DFT results

a single Mo adatom on one layer of pseudomorphic Ru on Ir(111)
functional: transition-state theory on RPBE with r²SCAN+rVV10's prefactor
remark: not checked against measurements; the added element's arrangement is assumed
rate per path of hopping in the easiest direction (25 °C): 2100 s⁻¹
rate per path of hopping in the easiest direction (100 °C): 140000 s⁻¹
rate per path of hopping in the easiest direction (250 °C): 1.8e+07 s⁻¹
rate per path of hopping in the easiest direction (400 °C): 2.6e+08 s⁻¹